First-principles data

zinc-blende SiGe (space group F-43m), (110) surface, 15.8 Å film, hydrogen-capped / PET-OMat-S (machine-learned potential) / excess energy per unit surface area vs. the bulk and free H<sub>2</sub> molecules 0.156 J m⁻²
Ca1 Sr3, (111)-oriented film, about 14 Å thick / RPBE (remark: doubtful) / electronic density of states near the Fermi level (within about 0.2 eV) 1.288 states/eV per atom